* SnIn$_{2}$Au$_{2}$ in Cmcm: r²SCAN N(E$_{F}$) with SOC 0.34 per eV per atom
* BiAu$_{3}$ in P6$_{3}$/mmc: r²SCAN N(E$_{F}$) with SOC 0.30 per eV per atom
* Mg$_{8}$Sb in I4/mmm: r²SCAN N(E$_{F}$) with SOC 0.40 per eV per atom
* Tl$_{3}$Lu$_{5}$ in P6$_{3}$/mcm: r²SCAN N(E$_{F}$) with SOC 0.91 per eV per atom
* Y$_{5}$Si$_{2}$Bi in I4/mcm: r²SCAN N(E$_{F}$) with SOC 0.70 per eV per atom
* W$_{5}$V$_{5}$Si$_{6}$ in Amm2: r²SCAN N(E$_{F}$) with SOC 0.66 per eV per atom, cohesive energy per atom with spin-orbit coupling (SOC) 6.00 eV atom⁻¹
* Sn$_{4}$VHf in I4/mcm: r²SCAN N(E$_{F}$) with SOC 0.41 per eV per atom
* PtNi$_{3}$Co$_{2}$ in R$\bar{3}$m: r²SCAN N(E$_{F}$) with SOC 1.01 per eV per atom, cohesive energy per atom with spin-orbit coupling (SOC) 4.73 eV atom⁻¹
* AuPd$_{6}$H$_{3}$ in P1: r²SCAN N(E$_{F}$) with SOC 0.30 per eV per atom
* CaY2AgAu2Al3 in Amm2: r²SCAN N(E$_{F}$) with SOC 0.50 per eV per atom
* Au$_{6}$Sr$_{5}$Ba in Cmmm: r²SCAN N(E$_{F}$) with SOC 0.64 per eV per atom
* PtIrRh$_{14}$ in Amm2: r²SCAN N(E$_{F}$) with SOC 1.37 per eV per atom, cohesive energy per atom with spin-orbit coupling (SOC) 5.30 eV atom⁻¹
* Sn$_{2}$ZnY$_{3}$ in Pnma: r²SCAN N(E$_{F}$) with SOC 0.51 per eV per atom
* Nb$_{4}$MnTe$_{8}$ in P6$_{3}$/mmc: r2SCAN+rVV10 N(E$_{F}$) with SOC 0.28 per eV per atom
* SnZr$_{5}$Sb$_{3}$ in P6$_{3}$/mcm: r²SCAN N(E$_{F}$) with SOC 0.65 per eV per atom
* Au$_{3}$PtTi$_{8}$ in P4/mmm: r²SCAN N(E$_{F}$) with SOC 0.42 per eV per atom
* Nd3Mn4Sn4 in Immm: r²SCAN (remark: 4f levels left out) N(E$_{F}$) with SOC 0.53 per eV per atom
* MnPd4PtP in P4/mmm: r²SCAN N(E$_{F}$) with SOC 0.28 per eV per atom
* Pt$_{2}$IrNi$_{9}$ in P4/mmm: r²SCAN N(E$_{F}$) with SOC 1.23 per eV per atom, cohesive energy per atom with spin-orbit coupling (SOC) 4.87 eV atom⁻¹
* Ti$_{3}$HfP$_{2}$ in I4mm: r²SCAN N(E$_{F}$) with SOC 0.47 per eV per atom, cohesive energy per atom with spin-orbit coupling (SOC) 5.62 eV atom⁻¹
* Zn$_{2}$Au$_{2}$Mg$_{3}$P$_{4}$ in P$\bar{3}$m1: r²SCAN N(E$_{F}$) with SOC 0.10 per eV per atom
* SnSe in Fmm2: r2SCAN+rVV10 N(E$_{F}$) with SOC 0.05 per eV per atom
* Ga$_{2}$Y$_{5}$Sb$_{2}$ in Cmce: r2SCAN+rVV10 N(E$_{F}$) with SOC 0.35 per eV per atom
* IrCo$_{2}$Hf$_{6}$ in Immm: r²SCAN N(E$_{F}$) with SOC 0.75 per eV per atom, cohesive energy per atom with spin-orbit coupling (SOC) 6.16 eV atom⁻¹